Simulation summary

Within GW (G₀W₀@r2SCAN), CuIn3Se5 in P1 is found to have a calculated energy band gap of 1.2 eV. When CuIn3Se5 (phase not stated) is measured, the band gap is 1.18 eV (ordered vacancy compound).
Co2Pd2Pt in Immm was studied in r2SCAN+SOC, where its MAE density equals 7.62 MJ/m³, its MAE equals 1.6 meV per magnetic atom, its μ₀H_a equals 22 T, its hardness parameter κ equals 3.54 and its theoretical maximum energy product equals 152 kJ/m³.
N3ScW in P21/m was studied in r2SCAN meta-GGA, where its polaron-renormalised hole mass equals 3.6 m_0.
Within r2SCAN meta-GGA, Bi2Ti2O7 in C2/m is found to have a polaron-renormalised hole mass of 5.4 m_0.
Within r2SCAN+rVV10 with HSE06 band edges, substitutional Gd on the Ba site (Gd_Ba) in Ba4Bi2O in I4mm (4b (0 0.5 0.16), allowed μ_i giving the lowest defect E_form) (remark: further charges may be stable) is found to have a defect formation energy of the +1 charge state for E_F at the valence band edge of -0.12 eV and a defect formation energy of the 0 charge state for E_F at the valence band edge of 0.94 eV.
Within r2SCAN meta-GGA, the 197Au Mössbauer effect in AuMoTa2 in P4/mmm is found to have a quadrupolar splitting for Au of -1.39 mm/s, an electric field gradient (EFG) V_zz at gold nuclei of -13.1 ×10²¹ V/m² and an Au quadrupolar asymmetry parameter η_Q of 0.00.
The 193Ir Mössbauer spectrum of Co2Ni3Ir in Cmmm was studied in r2SCAN meta-GGA, where its quadrupolar splitting for Ir equals -0.34 mm/s, its electric field gradient (EFG) V_zz at iridium nuclei equals -2.20 ×10²¹ V/m² and its Ir quadrupolar asymmetry parameter η_Q equals 0.04.
Ni on Hf's site in tetragonal SrHfO3 in I4/mcm (in the growth that favours it most) was studied in r2SCAN with HSE06 band edges (remark: further charges may be stable; The perfect crystal gains by a distortion that a defect or a carrier set off in another calculation, so it is probably unstable at 0 K, and these numbers are for the undistorted form), where its defect formation energy at mid-gap equals -0.29 eV.
Within r2SCAN+SOC, V2FeB2 in P4/mbm is found to have a MAE density of -0.29 MJ/m³ and a MAE of -0.085 meV per magnetic atom.
Within r2SCAN with HSE06 band edges, substitutional vanadium on the Y site in O10Si3SrY2 in P-1 (2i position, fractional coordinates 0.34, 0.24, 0.69) is found to have a ZPL position for electron capture by a center of charge +1 of 4.25 eV, a lattice relaxation energy for electron capture by the +1 charge state of 1.15 eV, a mean energy of the phonons coupled to electron capture by a center of charge +1 of 90 meV, a Huang–Rhys factor (lower bound) for electron capture in the +1 charge state of 12.9, a classical NMP barrier (e⁻ capture, initial charge state +1) of 2.08 eV and an emission peak energy for radiative electron capture in charge state +1 of 3.10 eV.
Nb on Ti's site in HfTiO4 in I41/a (in the growth that favours it most) was studied in r2SCAN with HSE06 band edges (remark: further charges may be stable), where its defect formation energy at mid-gap equals -0.89 eV.
La3IrGa3Ge2 in P-62m was studied in r2SCAN meta-GGA, where its magnitude of the Ir quadrupole coupling constant equals 57.4 MHz and its max. NQR freq. (Ir) equals 28.7 MHz.
C14H15F6IrO in P-1 was studied in r2SCAN+rVV10, where its electric field gradient (EFG) V_zz at iridium nuclei equals -21.0 ×10²¹ V/m², its Ir quadrupolar asymmetry parameter η_Q equals 0.18, its magnitude of the Ir quadrupole coupling constant equals 415 MHz, its max. NQR freq. (Ir) equals 209 MHz, its electric field gradient (EFG) V_zz at oxygen nuclei equals 1.27 ×10²¹ V/m² and its O quadrupolar asymmetry parameter η_Q equals 0.84.
Within r2SCAN+rVV10, CrGa2Te4 in P-3m1 is found to have a B/G of 2.47.
Within r2SCAN+rVV10, Cs2Pt3Se4 in Fmmm is found to have an rms displacement of Se along the a axis at 298 K of 0.133 angstrom, a b-axis RMS displacement of Se at 298 K of 0.120 angstrom and a u_rms,∥c(Se, 298 K) of 0.134 angstrom.
N vacancy in amorphous Al3O3N (mean over sites) was studied in HSE06 hybrid DFT (remark: this method missed its lab check in oxides; a learned potential made the glass; only 1 of 6 sites gave a value), where its vertical charge transition level above the VBM, charge +1 to 0 equals 4.78 eV and its vertical CTL (+1 → 0) depth from the CBM equals -0.26 eV.